DFT results

DFT (PBE) run on Ni2SiO4 spinel, indium incorporated on the nickel sublattice (In_Ni), substituted fraction x = 1/8 (remark: doubtful) finished: energy of substitution = -0.35 eV
LAK run on Cu6BrF2I3 (No. 157) (remark: doubtful: it includes the strain energy of another functional's geometry) finished: alloy formation enthalpy from the P3m1 parent compounds Cu2BrI and Cu2FI = 4.866 meV atom⁻¹
MACE-MPA-0+D3(BJ) (machine-learned potential) run on 4H-SnS2, chlorine incorporated on the sulfur sublattice (Cl_S) (site 2 of 2), substituted fraction x = 1/16 finished: energy of substitution = -0.40 eV
hybrid DFT (HSE06) run on hexagonal Na3Sb finished: calculated VBM–CBM gap = 1.09 eV [measured: band gap = 1.1 eV (α)]
BLYP run on ordered ScGa0.5Al0.5S3 (No. 146), neutral vacancy on the scandium sublattice (V_Sc) (site 2 of 2), periodic cell with 30 atoms (remark: doubtful: the moment doesn't fit the electron count, so bands are partly filled on this k-mesh) finished: total spin magnetic moment of the cell = 1.877 Bohr magnetons, largest on-site spin moment = 0.283 Bohr magnetons
DFT (PBE) run on Rh2Cu (No. 140) finished: mean density of states in a window of roughly ±0.2 eV centred on E_F = 1.377 states/eV per atom, spin polarization near E_F = -14.87 %, largest on-site spin moment = 0.810 Bohr magnetons
DFT (PBE) run on Ga5AlP3As3 (No. 6), neutral arsenic interstitial (As_i), relative to the pure elements, supercell of 24 atoms (remark: doubtful: it includes the strain energy of another functional's geometry) finished: ΔE_f = 4.10 eV
DFT (PBE) run on Au2Ag (No. 71), neutral silver interstitial (Ag_i), periodic cell with 27 atoms finished: mean density of states in a window of roughly ±0.4 eV centred on E_F = 0.276 states/eV per atom
MS2 run on CeRh2P2 (P4/nmm), (100) surface, 6.2 Å film finished: work function Φ = 3.89 eV
DFT (PBEsol) run on Pb2TeSe (Pmc21), (110) surface, 9.6 Å film finished: ⟨d_NN⟩ = 2.971 Å, film thickness (nucleus to nucleus) = 6.420 Å, minimum nearest-neighbour distance = 2.860 Å
DFT-LDA run on NiAs-type NiBi, (10-10) slab, thickness t = 7.1 Å (remark: doubtful: it includes the strain energy of another functional's geometry) finished: surface energy γ = 0.98 J/m^2
DFT (r2SCAN) run on Mn5O8 (No. 12), neutral vacancy on the oxygen sublattice (V_O) (site 2 of 3), 26-atom supercell, Mn-rich conditions (remark: doubtful: it includes the strain energy of another functional's geometry) finished: ΔE_f = 0.65 eV
HSEsol run on GeBi2Se2Te2 (No. 160) finished: calculated E_g^dir = 0.773 eV
DFT (r2SCAN) run on TiNbCu2 (No. 10), (001) slab, thickness t = 8.8 Å finished: work function Φ = 4.46 eV
DFT (PBE) run on In2AlAs3 (No. 119), (100) slab, thickness t = 4.3 Å finished: valence band maximum below the vacuum level = 5.18 eV
DFT-LDA run on ordered InSbTe1.5Se1.5, nanosheet (remark: doubtful) finished: conduction band minimum below the vacuum level = 5.14 eV
SevenNet-0+D3(BJ) (machine-learned potential) run on CdCl2 (No. 166), nanosheet, layer number N = 1 finished: formation energy from the elements = -1.20 eV/atom
DFT-LDA run on ordered InP0.5Sb0.5 (No. 156), neutral antimony-on-phosphorus antisite defect (Sb_P), relative to the pure elements, supercell of 36 atoms (remark: doubtful: it includes the strain energy of another functional's geometry) finished: ΔE_f = -0.26 eV
DFT (PBEsol) run on Mg2LaNi (No. 63), (001) slab, thickness t = 8.2 Å finished: work function Φ = 3.25 eV
MEAM (force field) run on MnFe2Co (No. 156), (11-20) slab, thickness t = 7.3 Å finished: surface energy γ = 2.09 J/m^2
DFT (r2SCAN) run on MgCdZnO3 (No. 11), neutral fluorine interstitial (F_i), relative to the pure elements, supercell of 24 atoms (remark: doubtful: the cell, or its vacuum, may be too small for this result) finished: ΔE_f = 0.78 eV
PET-OMAD-S (machine-learned potential) run on MgAl4 (No. 12) finished: volume per atom = 17.3 Å3/atom
DFT (PBEsol) run on InGa2PSb2 (No. 44), (010) slab, thickness t = 8.6 Å finished: surface energy γ = 0.58 J/m^2
HSE06@PBE run on wurtzite ZnO (No. 186) finished: calculated E_g^dir = 2.566 eV [measured: band gap = 3.2 eV (wurtzite)]